First-principles data

Compound, Case, Theory, Remark, Result
clean copper (100) surface, "ordered monolayer of the thiol C8H18S (R-SH → RS* + ½ H2, R = octyl), 3.94 × 10¹⁴ molecules/cm², 1 per cell", r2SCAN+rVV10 on rev-vdW-DF2 geometries, not checked against measurements, work function of the uncoated surface 4.66 eV
5-layer stack of MoS2 in AbA CaC BcB AbA BaB stacking, "site letters run upward through the stack, cations lowercase and anions uppercase", rev-vdW-DF2, not checked against measurements, spacing between the facing atomic planes of layers 1 and 2 (from the bottom) 3.018 Å; spacing between the facing atomic planes of layers 2 and 3 (from the bottom) 3.016 Å; spacing between the facing atomic planes of layers 3 and 4 (from the bottom) 3.017 Å; spacing between the facing atomic planes of layers 4 and 5 (from the bottom) 3.042 Å